DFT results

| Crystal | Space group | Method | Remark | net magnetic moment μ [μB/atom] | measured |
|---|---|---|---|---|---|
| GaSr4Si3 | No. 25 | r2SCAN+rVV10 | - | 0.00 | - |
| CeSiO4 | No. 141 | r2SCAN meta-GGA | - | 0.00 | - |
| anti-ThCr2Si2-type BiEr2O2 | No. 139 | r2SCAN meta-GGA | 4f moments left out | 0.00 | - |
| Ni2ZnO4 | No. 88 | r2SCAN+U | - | 0.29 | - |
| Ga2AgSc3 | No. 164 | r2SCAN meta-GGA | - | 0.00 | - |
| LiMgPdSn | F-43m | r2SCAN meta-GGA | - | 0.00 | - |
| Au3Cs3P2 | No. 166 | r2SCAN+rVV10 | - | 0.00 | - |
| ScY3S6 | No. 146 | r2SCAN meta-GGA | - | 0.00 | - |
| DyO(NO3) | Aem2 | HSE06 hybrid DFT | 4f moments left out | 0.00 | - |
| Mo2O3 | No. 167 | r2SCAN+rVV10 | - | 0.00 | - |
| CuRe4Ti5 | No. 123 | r2SCAN meta-GGA | - | 0.00 | - |
| SnIn2ZnP4 | No. 121 | r2SCANh | - | 0.00 | - |
| NbRu5 | Cmmm | r2SCAN meta-GGA | - | 0.00 | - |
| η-Fe3W3N | - | r2SCAN meta-GGA | - | 1.07 | saturation moment per atom 0.326 μB (eta-6 carbide type, polycrystal, 5 K, SQUID magnetometry) |
| Al2ZrSi | No. 119 | r2SCAN meta-GGA | - | 0.00 | - |
| Al2InKTe4 | No. 97 | HSE06 hybrid DFT | - | 0.00 | - |
| IrY6S5 | No. 12 | r2SCAN meta-GGA | - | 0.00 | - |
| Rb3Se2S | No. 189 | r2SCAN+rVV10 | - | 0.00 | - |
| SrAl2SiO3N2 | P212121 | HSE06 hybrid DFT | - | 0.00 | - |
| IrYNaO4 | No. 38 | r2SCAN meta-GGA | the magnetic order is undecided | 0.03 | - |
| paraguanajuatite (Bi2Se3) | - | rev-vdW-DF2 | - | 0.00 | - |
| Tl4AgTb5 | No. 123 | r2SCAN meta-GGA | 4f moments left out; the magnetic order is undecided | 0.01 | - |
| Cu3GeH | Pm-3m | r2SCAN+rVV10 | - | 0.00 | - |
| Ruddlesden–Popper Zr2Ba3O7 | - | r2SCAN meta-GGA | - | 0.00 | - |
| Rh12Sc2P7 | No. 174 | r2SCAN meta-GGA | - | 0.00 | - |
| Ca4SbAsO | I4mm | r2SCAN meta-GGA | - | 0.00 | - |
| Sr2LaFe2O7 | I4/mmm | r2SCAN+U | the magnetic order is undecided | 0.75 | - |
| Zn2OSe | No. 122 | r2SCAN meta-GGA | - | 0.00 | - |
| Lu3Co11B4 | P6/mmm | r2SCAN meta-GGA | the magnetic order is undecided | 0.59 | - |
| BaSb8 | No. 2 | r2SCAN meta-GGA | - | 0.00 | - |
| Y4CN | Imma | r2SCAN meta-GGA | - | 0.00 | - |
| A15 SnTa3 | - | r2SCAN meta-GGA | - | 0.00 | - |